Simulation summary

crystal & case & functional & remark & quadrupole coupling C_Q of ¹¹⁵In [MHz] \\
\hline
amorphous InGaZnO$_4$ generated with a cooling rate of 270 K/ps & In atom (bonded to 6 O; 3.46 Å from the defect) at an O vacancy holding one H (charge -1; as H on metal; the missing O was bonded to 2 In and 1 Ga; nearest metals In at 1.8 Å, Ga at 2.1 Å, In at 2.4 Å, In at 3.5 Å and Ga at 3.5 Å) & LAK on r²SCAN geometries & such values missed their lab check, which had only other elements; a learned potential made the glass; it may ionize in a larger cell; metals trap two of the electrons, and in HSE06 such forms are almost never as stable as charge +1; the sign means little, as η is near 1 & -196 \\